{"compound": "gas-phase dissociation ScCl2(OiPr)⁺ → ScCl2⁺ + OiPr", "method": "ωB97M-V//ωB97X-D3(BJ)", "remark": "not checked against measurements", "reaction energy for dissociation at 0 K [eV]": 2.54}
{"compound": "gas-phase dissociation GeMe3(StBu)⁻ → GeMe2(StBu) + CH3⁻", "method": "ωB97M-V//ωB97X-D3(BJ)", "remark": "not checked against measurements; the ion is at best metastable", "reaction energy for dissociation at 0 K [eV]": 2.64}
{"compound": "gas-phase dissociation ZnEt(NHtBu)⁺ → Zn(NHtBu) + C2H5⁺", "method": "ωB97M-V//ωB97X-D3(BJ)", "remark": "not checked against measurements", "reaction energy for dissociation at 0 K [eV]": 3.42}
{"compound": "gas-phase dissociation CoCp(CO)2⁺ → CoCp(CO) + CO⁺", "method": "ωB97M-V//ωB97X-D3(BJ)", "remark": "not checked against measurements; unsure, as CCSD(T) disagrees; the double hybrid and the other functionals disagree; may be wrong, to judge by measurements", "reaction energy for dissociation at 0 K [eV]": 8.47}